1. 3C-SiC, Cr incorporated on the Si sublattice, 3C polytype, charge +1, spin 1/2, about D2d symmetry, nucleus: Si with 4 C at 1.88 to 1.92 Å, 3.09 Å from the atom with the most spin, mean of 4 alike: DD-PBE0 on HSE06 geometries integrated spin magnetization in the atom's Voronoi volume -0.003 electrons
2. HfO2 (Pca21), Ta on Hf's site, charge 0, spin 1/2, about C1 symmetry, nucleus: Hf with 7 O at 2.04 to 2.25 Å, 3.52 Å from the atom with the most spin: DD-PBE0 on HSE06 geometries (remark: the electron may be partly the host's own) integrated spin magnetization in the atom's Voronoi volume 0.002 electrons
3. Si, Au-Bi pair (Au_Si–Bi_Si), charge +1, spin 3/2, about C3v symmetry, nucleus: Si with 4 Si at 2.35 to 2.36 Å, 5.92 Å from the atom with the most spin, mean of 6 alike: r2SCAN on HSE06 geometries (remark: the ground state is unsure) integrated spin magnetization in the atom's Voronoi volume 0.033 electrons
4. ZrHfO4 (Pc), Al-H pair (Al_Zr–H_i), polar orthorhombic phase, Hf and Zr in alternate (001) planes, charge -1, spin 1/2, about C1 symmetry, nucleus: Hf with 7 O at 2.05 to 2.27 Å, 3.28 Å from the atom with the most spin: HSE06 (remark: this charge is never the stable one) integrated spin magnetization in the atom's Voronoi volume 0.102 electrons, site-projected net spin of p character (PAW sphere) 0.002 electrons, atomic d spin population ρ_d (PAW sphere) 0.080 electrons
5. GaP, Mg-H pair (Mg_Ga–H_i), charge -1, spin 1/2, about Cs symmetry, nucleus: Ga with 4 P at 2.37 to 2.49 Å, with the most spin: DD-PBE0 on HSE06 geometries (remark: this charge is never the stable one) integrated spin magnetization in the atom's Voronoi volume 0.205 electrons
6. monoclinic ZrO2 (P21/c), Ti on Zr's site next to interstitial F, charge -2, spin 1/2, about C1 symmetry, nucleus: Zr with 7 O at 2.03 to 2.33 Å, 3.74 Å from the atom with the most spin: DD-PBE0 on HSE06 geometries integrated spin magnetization in the atom's Voronoi volume 0.005 electrons
7. bixbyite Y2O3, Si incorporated on the Y sublattice, charge +2, spin 1/2, on the Y site with 6 O at a mean 2.28 Å, about C1 symmetry, nucleus: Y with 6 O at 2.21 to 2.53 Å, 2.34 Å from the atom with the most spin: r2SCAN on HSE06 geometries integrated spin magnetization in the atom's Voronoi volume -0.007 electrons
8. wurtzite AlN (P63mc), Ir on Al's site, charge +1, spin 1/2, about C1 symmetry, nucleus: Ir with 4 N at 1.97 to 2.06 Å, part of the defect and with the most spin: PBEsol on HSE06 geometries integrated spin magnetization in the atom's Voronoi volume 0.507 electrons